Computed values

double perovskite Sr$_2$CaWO$_6$ (space group P2$_1$/c, no. 14), (001) surface plane by DFT-r2SCAN => surface energy 1.11 J/m²
AgBi$_3$O$_6$ (space group P2$_1$/c, no. 14), (100) surface plane by DFT-r2SCAN => surface energy 0.57 J/m²
ZrSi$_2$ (space group P4$_2$/nmc, no. 137), (203) surface plane by DFT-r2SCAN => surface energy 1.73 J/m²
Si4BC4P (space group R3m), (11-20) surface by DFT-r2SCAN => surface energy 3.01 J/m²
HfGeBr$_4$Cl$_2$ (space group Cm, no. 8), (100) surface plane by DFT-r2SCAN => surface energy 0.02 J/m²
GeSiO$_4$ (space group P2/c, no. 13), (001) surface plane by DFT-r2SCAN => surface energy 1.62 J/m²
Be2AlPSe2 (space group P63mc), (11-20) surface by DFT-r2SCAN => surface energy 0.61 J/m²
Fe$_3$Si (space group Pm$\bar{3}$n, no. 223), (110) surface plane by DFT-r2SCAN => surface energy 2.27 J/m²
NaZn$_9$Ga$_2$ (space group I4$_1$/amd, no. 141), (211) surface plane by DFT-r2SCAN => surface energy 0.80 J/m²
LiSc2Al5 (space group I4/mmm), (101) surface by r2SCAN+rVV10 => surface energy 1.54 J/m²
MoTc$_4$Si$_3$ (space group C2/m, no. 12), (110) surface plane by DFT-r2SCAN => surface energy 2.15 J/m²
Ti$_2$W$_3$Re$_2$Os (space group R$\bar{3}$m, no. 166), (11$\bar{2}$6) surface plane by DFT-r2SCAN => surface energy 3.69 J/m²